Calculated properties

1. SiH2 on Si(100)-(2×1) with each dimer atom capped by a single Cl, coverage 0.85 per nm², reacted: SiH2Cl (with Cl from the surface, on Si): ωB97M-V//r²SCAN+rVV10 (remark: not checked against measurements; other products may be lower) reactive adsorption energy relative to the gas-phase molecule (negative = exothermic) -2.67 eV
2. CH2 adsorbed on amorphous SiO2 with 4.1 OH per nm², coverage 0.69 per nm², reacted: CH3 (with H from the surface, on O): ωB97M-V//r²SCAN+rVV10 (remark: the same calculation in r2SCAN+rVV10 missed its lab check; one small patch, and a learned potential made the glass; the surface is metastable, as it has a lower form; other products may be lower) reactive adsorption energy relative to the gas-phase molecule (negative = exothermic) -4.11 eV